Task: estimate the DFT (PBEsol) result for the (100) face of orthorhombic CuSe₂ (copper diselenide) (Pnnm, No. 58) (film 15.0 angstroms in thickness).
Answer: vacuum work function 5.04 eV

Q: What does DFT (LDA) give for the tetragonal Zr₂Al (101) surface (I4/mcm, No. 140) (film 16.9 angstroms in thickness)?
A: The vacuum work function is 3.88 eV.

Q: What does PBEsol+D3(BJ) give for the (100) surface of θ-Al2Cu (I4/mcm) (12.1 Å film)?
A: The vacuum work function is 4.40 eV.

Task: estimate the DFT (r2SCAN) result for the (11-20) surface of AlB2-type CrB2 (P6/mmm) (7.4 Å film) (remark: doubtful).
Answer: vacuum work function 5.62 eV
Experiment gives CrB2 (P6/mmm) a work function of 3.2 eV (298 K).

Q: What does DFT (PBEsol) give for the rutile-type rhodium dioxide (100) surface (film 6.7 angstroms in thickness)?
A: The vacuum work function is 6.32 eV.

Q: What does DFT (PBEsol) give for the tetragonal WMo₂ (001) surface (I4/mmm, No. 139) (film 9.4 angstroms in thickness)?
A: The vacuum work function is 3.97 eV.

Task: estimate the vdW-DF-cx result for the orthorhombic Ta₂W (100) surface (Fmmm, No. 69) (film 9.7 angstroms in thickness).
Answer: vacuum work function 4.12 eV

Q: What does rev-vdW-DF2 give for the hexagonal AgCu₂Sn (112̄0) surface (P6̄m2, No. 187) (film 8.1 angstroms in thickness) (remark: doubtful: the cells may differ in a second way, such as a distortion that only some of them made, so their differences needn't come from the stated change)?
A: The vacuum work function is 4.06 eV.

Task: estimate the DFT (PBEsol) result for the orthorhombic WReCo₂P₂ (100) surface (Pmn2₁, No. 31) (film 3.8 angstroms in thickness).
Answer: vacuum work function 5.10 eV

Task: estimate the DFT (LDA) result for the trigonal MoAlSi (0001) surface (P3₂12, No. 153) (film 6.6 angstroms in thickness).
Answer: vacuum work function 4.50 eV

Task: estimate the DFT (PBEsol) result for the hexagonal YAgSi (101̄0) surface (P6̄2m, No. 189) (film 12.0 angstroms in thickness).
Answer: vacuum work function 2.97 eV

Task: estimate the DFT (PBEsol) result for an atomically thin sheet of MnPTe₃.
Answer: vacuum work function 4.39 eV